| Crystal | Case | Functional | Remark | Hf 4f7/2 core-level binding energy (CLBE, from the surface's pre-adsorption vacuum level, aligned to one measured peak) [eV] |
|---|---|---|---|---|
| bare monoclinic HfO2(001) | surface Hf atom (bonded to 5 O, and to F of the adsorbate; 0.9 Å below the adsorbate-free surface's top heavy atom) beside intact adsorbed NF3, coverage 0.95 per nm² | PBEsol ΔSCF on r²SCAN+rVV10 geometries | its lab check passed, but had no case like this; the surface is metastable, as it has a lower form; its calibration, in a metal, may not carry over; at best metastable, as a reacted form is lower; less sure for a transition metal in a compound | 21.88 |